Crystal, Space group, System, Method, Remark, Result, measured
fcc Pd, -, "(001) surface, 3.9 Å film", WC, -, work function φ 5.04 eV, "Pd (fcc (A1), Fm-3m): work function = 4.99 eV"
Hg2In, #139, "(100) surface, 5.5 Å film", LDA (VWN), -, calculated band gap 0.00 eV, -
cubic K2AgSbCl6, -, -, PET-MAD-S 1.6+D3(BJ) (machine-learned potential), -, formation energy from the elements -1.47 eV atom⁻¹, -
K2PtCl4, #123, "neutral vacancy on the chlorine sublattice (VCl), 28-atom cell", DFT-PBEsol, -, total spin moment per cell 1 μ_B; maximum atom-resolved spin moment 0.419 μ_B, -
SnGe2SeTe2, #156, -, PET-OMAD-S (machine-learned potential), -, C11 76.73 GPa; C12 21.45 GPa; C13 28.57 GPa; C33 41.17 GPa; C44 -37.74 GPa, -
ordered In0.6Ga0.4P0.2As0.8, #160, -, DFT-PBE, -, formation energy from the elements -0.26 eV atom⁻¹, -
CaC2-II, C2/c, "(010) surface, 4.1 Å film", DFT-r2SCAN, -, E_surf 0.86 J/m2, -
TaNbN2, P-6m2, "neutral Nb-on-Ta antisite, 48-atom cell", DFT-r2SCAN, -, DOS within ~0.4 eV of E_F 0.164 states/eV per atom, -
ordered MgS0.5Te0.5, #8, "(010) surface, 10.8 Å film", DFT-HSE06, -, calculated band gap 3.12 eV, -
wurtzite AlN, #186, "(10-10) surface, 10.8 Å film", HSE06@PBE, -, ionization potential (IP) 6.57 eV, "AlN (P63mc): ionisation energy = 9.5 eV (air-exposed epitaxial film, unchanged after sputter and anneal, synchrotron ARUPS)"
PbCdPF, #129, "neutral lead antisite on the phosphorus site (PbP), 32-atom cell, from the pure elements", r²SCAN+rVV10, -, energy of formation 1.32 eV, -
Ta2NbVO10, Pm, -, DFT-PBEsol, -, formation energy from the elements -2.71 eV atom⁻¹, -
Sn2GeSeTe2, #156, -, MACE-MPA-0 (machine-learned potential), without LO-TO splitting, ω_max(Γ) 162 cm-1, -
Pt, #225, "neutral hydrogen interstitial defect (H_{i}), 27-atom cell, from the pure elements", DFT-PBEsol, doubtful, energy of formation 0.48 eV, -
CsCl-type CsI, -, "(110) surface, 9.9 Å film", DFT-HSE06, -, E_vac − E_CBM 1.40 eV, CsI (Pm-3m): electron affinity = 0.1 eV
PtPdSe2S2, P21/c, -, DFT (LDA), -, unit-cell edge length a 7.728 angstrom; b-axis length 5.486 angstrom; c-axis length 5.617 angstrom; mass density 7.304 g cm⁻³; mean nearest-neighbour distance 2.288 angstrom; lattice parameter β (conventional cell) 91.42 °, -
YSc2In2N5, Imm2, "(010) surface, 4.7 Å film", DFT-PBE, -, E_surf 0.85 J/m2, -
TlGa3Ge4Te4, #8, -, PET-OMat-S+D3(BJ) (machine-learned potential), -, lowest optical-branch frequency at the BZ center (negative for an imaginary mode) 29.31 cm-1, -
ZrTa2Si6, C222, "neutral Zr vacancy, 36-atom cell", DFT-PBE, -, DOS within ~0.4 eV of E_F 0.292 states/eV per atom, -
NaCrN2, #122, "neutral sodium antisite on the chromium site (NaCr), 32-atom cell", DFT-PBE, -, mean outward displacement of first-shell atoms from the defect site 0.456 angstrom; displacement d_max of the most displaced host atom 0.519 angstrom, -
MgAl5, -, "(010) film, about 7 Å thick ({110} on the underlying cubic axes), with Si for the outermost Al", DFT (LDA), -, work function φ 4.08 eV, -
ordered GaSe0.625S0.375, -, "neutral vacancy on the sulfur sublattice (VS) (site 1 of 3) in a sheet, 32-atom cell", HSE06@PBE, -, ionization potential (IP) 5.90 eV, -
SnSSe, #8, "2D slab, 1 layer", PBE+D3(BJ), -, electron effective mass 0.34 m0, -
ordered PbS0.5Se0.5, #123, "(110) surface, 9.0 Å film", PET-MAD-S 1.6 (machine-learned potential), -, E_surf 0.31 J/m2, -